Q: What does HSE06-D3(BJ)//r²SCAN+rVV10 give for the reaction O-[C4H12NSi]* + Zr(NMe2)4 → O-Zr(NMe2)3* + [C4H12NSi]NMe2 (Zr(NMe2)4 = tetrakis(dimethylamido)zirconium) at a full inhibitor layer of bis(dimethylamino)dimethylsilane (bound by SiMe2(NMe2)2 + H* → SiC4H12N* + C2H7N; 2.1 per nm²) on a-SiO2 (4.1 OH/nm²) (simulation cell cross-section 1.45 nm²) (remark: not checked against measurements; an unconfirmed saddle; one patch of a glass that a learned potential made; the slab has a lower form)?
A: The transition-state energy (relative to the separated reactants) is 1.38 eV and the activation barrier (from the adsorbed state) is 2.16 eV.

Q: What does r²SCAN+rVV10 give for the reaction Hf(NMe2)4 → C8H23HfN4* + H* (by C-H scission; Hf(NMe2)4 = tetrakis(dimethylamido)hafnium) at a full inhibitor layer of methanesulfonic acid (bound by MeSO3H → CH3SO3* + ½ H2; 5.7 per nm²), less one molecule per cell, on clean (0001) facet of Ru (simulation cell cross-section 1.57 nm²) (remark: not checked against measurements; the inhibitors move aside, over an unknown barrier)?
A: The transition-state energy (relative to the separated reactants) is -0.60 eV, the activation barrier (from the adsorbed state) is 0.77 eV and the shift of the transition-state energy by the inhibitor (inhibited less uninhibited surface, each at its best site) is 2.97 eV.

Task: estimate the rev-vdW-DF2//r²SCAN+rVV10 result for the reaction RuO4 → RuO4(H)* (in which the surface's Si-H bond parts, with what it took from the surface in brackets) on β-Si3N4(0001) with Si-H and NH surface densities of 6.0 and 6.0 nm⁻² (simulation cell cross-section 1.50 nm²) (remark: r2SCAN+rVV10 missed its lab check on barriers; the path was followed in a higher electronic state).
Answer: transition-state energy (relative to the separated reactants) -0.07 eV